DFT results

Compound  Symmetry  System  Functional  Result
PdTa$_2$Te$_6$  C2/m  neutral Pd-on-Te antisite (PdTe) (site 3 of 3), cell size N$_{atoms}$ = 27  HSE06  density of states within about 0.4 eV of the Fermi level 0.276 states/eV per atom
Ba$_4$PPt  C2/c  -  r2SCAN+SOC  density of states within about 0.4 eV of the Fermi level 0.788 states/eV per atom
Ag$_2$BaSn$_2$  I4/mmm  Ca substitutional on Ba (CaBa), 1/5 substitution  r2SCAN  density of states within about 0.4 eV of the Fermi level 0.362 states/eV per atom
Ba2VS4  P21/m  In substituting for V, 1 in 4  PBEsol  density of states within about 0.4 eV of the Fermi level 0.338 states/eV per atom; spin polarisation near the Fermi level 69.58 %; net spin moment of the cell 2 μB; largest spin moment on one atom 0.661 μB
TaW2Mo  P4/mmm  -  PBEsol+SOC  density of states within about 0.4 eV of the Fermi level 0.435 states/eV per atom
S$_5$TeTi$_3$  P31m  -  r2SCAN+rVV10  density of states within about 0.4 eV of the Fermi level 0.245 states/eV per atom
VCr5  Cmmm  -  mTASK  density of states within about 0.4 eV of the Fermi level 0.517 states/eV per atom
Al3CuCoRh  #5  Au_Rh, on 1 of 4 sublattice sites  optB88-vdW  density of states within about 0.4 eV of the Fermi level 0.430 states/eV per atom
Zr3In  P63/mmc  Cd substituting for In (site 2 of 2), 1 in 8  PBEsol  density of states within about 0.4 eV of the Fermi level 0.947 states/eV per atom
MoSi2-type AlCr$_2$  -  -  PBEsol  density of states within about 0.4 eV of the Fermi level 0.779 states/eV per atom
In$_3$Se$_8$TiZr$_3$  R-3m  -  MVS  density of states within about 0.4 eV of the Fermi level 0.580 states/eV per atom
B$_3$Ni$_5$  Fmmm  -  optB88-vdW  density of states within about 0.4 eV of the Fermi level 0.493 states/eV per atom
AlHfNi  P-62m  Au substitutional on Ni (AuNi) (6-fold site), 1/9 substitution  LAK  density of states within about 0.4 eV of the Fermi level 0.379 states/eV per atom
Ga$_4$La$_3$Y  P4/mmm  neutral C interstitial (C$_\text{i}$), cell size N$_{atoms}$ = 32  HSE06  density of states within about 0.4 eV of the Fermi level 0.426 states/eV per atom
Zr13Re2Te12  Cm  far pair  r2SCAN  density of states within about 0.4 eV of the Fermi level 0.549 states/eV per atom
Mg7In  C2/m  neutral In interstitial, 32-atom cell  PBEsol  density of states within about 0.4 eV of the Fermi level 0.398 states/eV per atom
Cu$_3$In$_4$Ni$_5$  P3m1  -  HSEsol  density of states within about 0.4 eV of the Fermi level 0.360 states/eV per atom
La$_2$N$_2$Pt  Fmmm  -  r2SCAN  density of states within about 0.4 eV of the Fermi level 0.160 states/eV per atom; shear modulus (Hill average) 56.93 GPa; Young's modulus (Hill average) 148.7 GPa; Poisson's ratio (Hill average) 0.306; longitudinal speed of sound in a polycrystal 4.673 km/s; transverse speed of sound in a polycrystal 2.471 km/s
CrNiPt$_2$  P4/mmm  -  v2-sregTM  density of states within about 0.4 eV of the Fermi level 1.077 states/eV per atom; spin polarisation near the Fermi level 34.85 %; largest spin moment on one atom 2.754 μB
Ga2Al4N5P  P3m1  neutral N interstitial, 36-atom cell  r2SCAN  density of states within about 0.4 eV of the Fermi level 0.076 states/eV per atom
Au$_3$Ba$_2$Cu  Fmmm  neutral Cu vacancy (VCu), cell size N$_{atoms}$ = 36  r2SCAN  density of states within about 0.4 eV of the Fermi level 0.371 states/eV per atom
C$_2$PtTi$_3$  P6$_3$/mmc  -  r2SCAN+SOC  density of states within about 0.4 eV of the Fermi level 0.503 states/eV per atom
AgAl$_4$Ni$_3$  P4/mmm  neutral Al-on-Ag antisite (AlAg), cell size N$_{atoms}$ = 32  r2SCAN+rVV10  density of states within about 0.4 eV of the Fermi level 0.307 states/eV per atom
Ba$_2$Bi$_3$Pd$_4$Sr  C222  Pb substitutional on Bi (PbBi) (5-fold site), 1/9 substitution  r2SCAN+rVV10  density of states within about 0.4 eV of the Fermi level 0.453 states/eV per atom
Co$_2$Ge$_2$Lu  I4/mmm  In substitutional on Ge (InGe), 1/10 substitution  r2SCAN+SOC  density of states within about 0.4 eV of the Fermi level 0.539 states/eV per atom
Fe2Au4Pd3  C2/m  -  PBEsol  density of states within about 0.4 eV of the Fermi level 0.776 states/eV per atom; spin polarisation near the Fermi level -61.18 %; largest spin moment on one atom 3.214 μB
ZrPd14Bi  P4/mmm  -  LDA  density of states within about 0.4 eV of the Fermi level 1.057 states/eV per atom
CoSi$_2$WZr  I-4m2  neutral Si-on-W antisite (SiW), cell size N$_{atoms}$ = 25  optB88-vdW  density of states within about 0.4 eV of the Fermi level 0.811 states/eV per atom; spin polarisation near the Fermi level -8.54 %; net spin moment of the cell 3.045 μB; largest spin moment on one atom 1.404 μB
Ag$_3$Pt$_{13}$  Amm2  -  AM05  density of states within about 0.4 eV of the Fermi level 1.251 states/eV per atom
alpha-MoB2  P6/mmm  F substituting for B, 1 in 16  r2SCAN  density of states within about 0.4 eV of the Fermi level 0.427 states/eV per atom
Ba4Au2O  I4/mmm  -  revTPSS  density of states within about 0.4 eV of the Fermi level 0.824 states/eV per atom
Ca$_3$Cu$_3$Zn$_8$  C2/m  neutral Cu vacancy (VCu) (4-fold site), cell size N$_{atoms}$ = 28  optB88-vdW  density of states within about 0.4 eV of the Fermi level 0.408 states/eV per atom